Crystal	Space group	System	Functional	Remark	Result	observed
Ba2TaRuO6	P4/mmm	N substituting for O (next to 2 Ta), 1 in 24	DFT (PBEsol)	-	electronic density of states near the Fermi level (within about 0.4 eV) 0.326 states/eV per atom; total spin moment m_s of the cell 0.000 μB; highest spin magnetic moment among all atomic sites 0.000 μB	-
Pb4S2SeTe	C2/m, No. 12	-	DFT (r2SCAN)	-	formation energy from the elements -0.62 eV atom⁻¹	-
GaAl3PAs3	P3m1, No. 156	neutral arsenic vacancy defect (next to 3 Al and 1 Ga), 32-atom cell	TASK	doubtful	calculated widest DOS gap near the Fermi level E_F 0.543 eV	-
PtAg2	P-3m1	(10-11) surface, 11.4 Å film	BLYP	-	electronic density of states near the Fermi level (within about 0.2 eV) 0.393 states/eV per atom	-
KNaZn3O4	Cm	-	LC-ωPBE	-	calculated widest DOS gap near the Fermi level E_F 8.165 eV; calculated ε(lowest unoccupied) − ε(highest occupied) 8.165 eV	-
ScSbSe2Te	-	neutral selenium vacancy defect (next to 2 Sb and 1 Sc) in a sheet, 30-atom cell, from the pure elements	hybrid DFT (HSE06)	doubtful: it includes the strain energy of another functional's geometry	formation enthalpy 2.39 eV	-
LiNbO3	Pm	P substituting for O (2-fold site), 1 in 18	r2SCANh	-	calculated widest DOS gap near the Fermi level E_F 1.415 eV; calculated ε(lowest unoccupied) − ε(highest occupied) 1.415 eV; total spin moment m_s of the cell 1 μB; highest spin magnetic moment among all atomic sites 0.346 μB	undoped LiNbO3 (R3c): optical gap 3.8 eV (single crystal, approximate, absorption edge at 330 nm)
V2Sn3Se10	C2/m, No. 12	two-dimensional (2D) nanosheet, 1 layer	PET-OMat-S (machine-learned potential)	doubtful: it includes the strain energy of another functional's geometry	formation energy from the elements -0.41 eV atom⁻¹	-
BaScTe3	C2/m, No. 12	-	DFT (PBEsol)	-	formation energy from the elements -1.24 eV atom⁻¹	-
ScIn2AlN4	R-3m	neutral N vacancy (next to 3 In and 3 Sc), 32-atom cell	RS-DDH	doubtful	total spin moment m_s of the cell 0.500 μB; highest spin magnetic moment among all atomic sites 0.052 μB	-
In5Ga2P5As2	Cm, No. 8	mercury substitutional on indium (site 1 of 5), 1 in 15	DFT (r2SCAN)	-	calculated widest DOS gap near the Fermi level E_F 0.400 eV; calculated ε(lowest unoccupied) − ε(highest occupied) 0.000 eV	-
Hf2SnGeO8	I-4m2, No. 119	-	mBEEF	doubtful: it includes the strain energy of another functional's geometry	formation energy from the elements -2.68 eV atom⁻¹	-
BaPtAuBiSb	P2_1/m, No. 11	(100) face, 9.8 Å film	DFT (LDA)	doubtful: it includes the strain energy of another functional's geometry	surface energy σ 0.80 J m-2	-
FeNbGe2	P4/nmm	(100) surface, 3.6 Å film	DFT (r2SCAN)	doubtful	surface energy σ 1.66 J m-2	-
Ga6N2As3Sb	Pmm2, No. 25	-	HSE12s	-	electronic density of states near the Fermi level (within about 0.4 eV) 0.051 states/eV per atom	-
K2PbSeTe	P2_1/m, No. 11	(010) face, 13.5 Å film	DFT (PBEsol)	-	IP 4.05 eV	-
RuPtNi2Al4	P4/mmm, No. 123	neutral platinum on the aluminum site, 32-atom cell	DFT (r2SCAN)	-	mean outward relaxation of the nearest neighbours around the defect 0.033 Å; displacement d_max of the most displaced host atom 0.186 Å	-
Hf3TaRu4	P4/mmm	neutral Ta vacancy, 32-atom cell, from the pure elements	r2SCAN+SOC	doubtful: it includes the strain energy of another functional's geometry	formation enthalpy 1.80 eV	-
Zr10Ta2AsN11	P1, No. 1	-	DFT (r2SCAN)	-	unit-cell parameter a 6.401 Å; lattice parameter b 6.432 Å; c-axis lattice parameter 8.515 Å	-
AlB2-type yttrium disilicide	-	vanadium substitutional on silicon, 1 in 24	DFT (r2SCAN)	-	electronic density of states near the Fermi level (within about 0.4 eV) 0.467 states/eV per atom; spin polarization P close to the Fermi level -1.36 %; total spin moment m_s of the cell 2.634 μB; highest spin magnetic moment among all atomic sites 2.151 μB	-
Nb11Mo	Cmmm, No. 65	(010) face, 13.8 Å film	BEEF-vdW	-	calculated VBM–CBM gap 0.00 eV	-
Sc2AsTe	P6_3/mmc, No. 194	-	PET-MAD-S 1.6 (machine-learned potential)	-	formation energy from the elements -1.55 eV atom⁻¹	-
CaCu2Al2	P4/nmm	(100) surface, 8.3 Å film	DFT (r2SCAN)	doubtful	electronic density of states near the Fermi level (within about 0.2 eV) 0.505 states/eV per atom	-
Ga2AlPSb2	I-4m2	neutral Ga-on-Sb antisite, 30-atom cell	DFT (LDA)	-	total spin moment m_s of the cell 0.000 μB; highest spin magnetic moment among all atomic sites 0.000 μB	-
CoSb2O3Br2	-	lead substitutional on antimony in a sheet, 25% Pb	PBEsol+U	not the ground state; doubtful	electron affinity χ 5.56 eV	-
NbSe2	Cm	Sb substituting for Se (site 2 of 2), 1 in 24	DFT (r2SCAN)	doubtful: it includes the strain energy of another functional's geometry	ΔE_sub 1.92 eV	-
CsRb2Cr3Se6	Cm, No. 8	-	DFT (r2SCAN)	doubtful	direction-averaged hole mass m_h (harmonic mean) 0.917 m_0	-
Cs2NaMnH6	P-3m1	(11-20) surface, 12.4 Å film	hybrid DFT (HSE06)	-	calculated VBM–CBM gap 1.61 eV	-
PdPtGe	I-4m2, No. 119	-	DFT (r2SCAN)	-	electronic density of states near the Fermi level (within about 0.2 eV) 0.271 states/eV per atom; average Fermi velocity 10.06 10⁵ m/s	-
neptunium monotelluride (NpTe)	Fm-3m, No. 225	(110) face, 12.9 Å film	DFT (LDA)	-	surface energy σ 1.18 J m-2	-
Mg2NiCu	Fm-3m, No. 225	-	LAK	-	electronic density of states near the Fermi level (within about 0.4 eV) 0.443 states/eV per atom	-
La3CoBi	R-3m, No. 166	aluminum substitutional on cobalt, 1 in 7	optPBE-vdW	-	electronic density of states near the Fermi level (within about 0.4 eV) 0.953 states/eV per atom	-